Calculations on ordered AlP₀.₂₅As₀.₇₅ (space group Pmm2) (uniaxial [001] strain of -1.5%) with r²SCAN yield a V/N of 22 A^3/atom.